First-principles data

[r2SCAN+rVV10] C₄H₁₀CaN₈O₆ in No. 2: energy above hull = 247 meV/atom, cohesive energy = 4.48 eV/atom, density = 1.95 g/cm³
[r²SCAN] AuSe₂ in No. 11: bulk over shear modulus = 1.88, longitudinal sound speed = 2.49 km/s, transverse sound speed = 1.39 km/s, mean sound speed = 1.54 km/s, Debye temperature = 159 K, minimum lattice thermal conductivity = 0.35 W/(m K)
[r²SCAN] V₂CrRh in No. 123: volume = 13.1 Å³ per atom
[r²SCAN] ScHf₂Ru₄Al in No. 166: plasma frequency = 4.48 eV, rms Fermi velocity = 5.25 ×10⁵ m/s, resistivity times mean free path = 13.6 ×10⁻¹⁶ Ω m², lowest plasma frequency = 4.39 eV, highest plasma frequency = 4.65 eV, resistivity times mean free path along best axis = 12.8 ×10⁻¹⁶ Ω m²
[r2SCAN+rVV10] K2CdUTe4 in P2/m: site moments (U) = 2.23 μB
[r²SCAN] Mg3Ag4Zn2 in C2/m: interband ε2 (3 eV) = 13, interband ε2 (5 eV) = 2.3
[r²SCAN] Pd₃Bi₂Sb in No. 63: shear modulus = 26.4 GPa, Young's modulus = 73.0 GPa, Poisson ratio = 0.38, density = 10.8 g/cm³, hydrostatic bulk modulus = 105 GPa, universal anisotropy index = 1.1
[r2SCAN+rVV10] C4H16N2O10 in P-1: distance to the next valence band = 0.01 eV